Simulation summary

Si(NCO)$_{4}$/α-cristobalite SiO$_{2}$(101), single-silanol density 4.9 nm⁻², molecular adsorption, coverage 0.61 nm⁻²; ωB97M-V//r2SCAN+rVV10 (remark: the same calculation in r2SCAN+rVV10 missed its lab check); electronic adsorption energy ΔE$_{ads}$, exothermic negative: -0.90 eV
gaseous Al(py)Cl3, from the crystal with space group P21/c, 4 formula units per primitive cell, hypothetical packing copied from the Ga analogue; rev-vdW-DF2; total dipole moment: 9.12 D; average Al-Cl bond distance: 2.126 Å; average Al-N bond distance: 1.988 Å
CoH(PF$_{3}$)$_{2}$ adsorbed on the Al/Co termination of CoAl(110); r2SCAN+rVV10//rev-vdW-DF2 (remark: the same calculation in rev-vdW-DF2 missed its lab check; some starts fell apart, so it may be short-lived; the slab's lower magnetic state isn't used); formation energy relative to Co(s), HF(g), PH$_{3}$(g) and H$_{2}$(g): -5.48 eV
InGaZnO$_{4}$ (amorphous), O atom (neighbours Ga at 1.82 Å (which has 4 O), Zn at 2.04 Å (5 O), In at 2.10 Å (5 O)), pristine structure from quench run 5, 1 eV line broadening, absolute energy scale set by the measured peak of ZnO; r2SCAN with a full core hole (remark: such values missed their lab check; a learned potential made the glass); photon energy at which the O K-edge absorption cross section first reaches 0.25 Mb: 531.85 eV; centroid energy of the O K-edge absorption spectrum between 528 and 548 eV: 538.43 eV; O K-edge XAS peak position (1st of 4 peaks): 533.5 eV; absorption peak position E$_{peak}$ at the O K edge (peak 2 of 4): 535.5 eV; O K-edge absorption peak energy (3rd of 4 peaks): 538.4 eV; O K-edge XANES peak energy (peak 4 of 4): 546.4 eV
otherwise H-covered Si(001) with a (2×1) reconstruction, reaction P(SiH3)3(g) → P(SiH3)2* + SiH3* (dissociative adsorption) at the two atoms of one dimer (bare Si and bare Si), surface cell area 2.36 nm²; r2SCAN+rVV10 (remark: not checked against measurements); reactant adsorption energy (negative if bound): -1.40 eV; reaction energy relative to the separated reactants: -2.65 eV
clean W(110), reaction [C2H3O2]* + Mo(MeCp)(CO)2(NO) → [C2H3O2]Mo(MeCp)(CO)(NO)* + CO (Mo(MeCp)(CO)2(NO) = dicarbonyl(methylcyclopentadienyl)(nitrosyl)molybdenum) at a full inhibitor layer of acetic acid (bound by AcOH → C2H3O2* + ½ H2; 7.4 per nm²), less one molecule per cell,, surface cell area 1.48 nm², p = 10 Pa; transition-state theory on rev-vdW-DF2//r2SCAN+rVV10 (remark: not checked against measurements; an unconfirmed saddle; with estimated vibrations); log10 of the forward rate constant from the adsorbed state (s⁻¹) at 250 °C: -12.3
hydrogen interstitial (H_i) in amorphous Ga-Zn oxide with Ga:Zn = 1:1, model 8 (162 atoms/cell); HSE06 + transition-state theory with r2SCAN prefactors (remark: a learned potential made the glass; the activation energy is too high, to judge by measurements); log10 of the effective defect diffusivity in cm²/s at 100 °C, Fermi level at the conduction band minimum, including trapping at charge -1: -16.1; log10 of the effective defect diffusivity in cm²/s at 200 °C, Fermi level at the conduction band minimum, including trapping at charge -1: -13.0; log10 of the effective defect diffusivity in cm²/s at 300 °C, Fermi level at the conduction band minimum, including trapping at charge -1: -11.0; log10 of the effective defect diffusivity in cm²/s at 400 °C, Fermi level at the conduction band minimum, including trapping at charge -1: -9.7
N on O's site with added H near the interface of amorphous HfO2 on amorphous InGaZn4O7, 2.7 Å into the amorphous InGaZn4O7 from interface 1; HSE06 (remark: one site in one model; includes a wider rearrangement of the stack; the passivant doesn't stay bonded at the defect; not checked against measurements); energy required to remove the H atom to a free atom, with the Fermi level at the VBM of amorphous InGaZn$_{4}$O$_{7}$: 5.43 eV; energy required to remove the H atom to a free atom, with the Fermi level at midgap of amorphous InGaZn$_{4}$O$_{7}$: 4.20 eV
monoclinic ZrO2 (space group P21/c), Fe on Zr's site, charge +2, spin 3, about C1 symmetry, nucleus: O with 1 Fe at 2.06 Å and 3 Zr at 2.12 to 2.24 Å, 2.06 Å from the atom with the most spin; r2SCAN on HSE06 geometries (remark: in a test radical the isotropic part was over 25% off the all-electron value); isotropic part of the ¹⁷O hyperfine tensor: -12.6 MHz; axial component of the ¹⁷O hyperfine tensor, (A∥ − A$_{iso}$)/2: -2.84 MHz
the reaction CH3O* → CH3* + O* on Rh(211); harmonic transition-state theory on RPBE//rev-vdW-DF2; lg(k$_{fwd}$/s⁻¹) at 200 °C: -2.2; lg(k$_{fwd}$/s⁻¹) at 300 °C: 0.5; lg(k$_{fwd}$/s⁻¹) at 400 °C: 2.4; log₁₀(k_−1/s⁻¹), reverse step, per site with θ = 1 for each reacting adsorbate, T = 300 °C: -2.6
the gas-phase dissociative electron attachment e⁻ + HfHF → HfH + F⁻; r2SCAN-D4//ωB97X-D3(BJ) (remark: not checked against measurements); thermodynamic threshold (T = 0 K): 3.62 eV
monoclinic HfO$_{2}$ (space group P2$_{1}$/c, monoclinic), vanadium dopant on a Hf site, spin-polarized, total moment 2 μB at charge state -1 and 3 μB at charge state -2; HISS (remark: such values missed their lab check); classical (Franck-Condon) emission energy for radiative electron capture at charge -1: 0.26 eV; vertical photoionization energy for electron emission from charge state -2: 2.64 eV